Computed values

* aqueous [FeCl4]⁻, tetrahedral, sextet: B3LYP-D4/C-PCM with 12 explicit outer waters mean bond length from Fe to Cl 2.231 Å, number of hydrogen bonds donated to the outer waters 0.00, number of hydrogen bonds accepted from the outer waters 4
* monocation [FeCl(H<sub>2</sub>O)<sub>5</sub>]⁺ in water solution, octahedral geometry, quintet state: B3LYP-D4/C-PCM with 12 explicit outer waters mean bond length from Fe to Cl 2.503 Å, mean bond length from Fe to water 2.190 Å, number of hydrogen bonds donated to the outer waters 10, number of hydrogen bonds accepted from the outer waters 7